Simulation summary

Formula	Space group	Theory	Density of states within about 0.4 eV of the Fermi level [states/eV per atom]
AlInGaTe3	C2/m	AM05	0.383
V3Ir2	Fmmm, orthorhombic	vdW-DF	0.937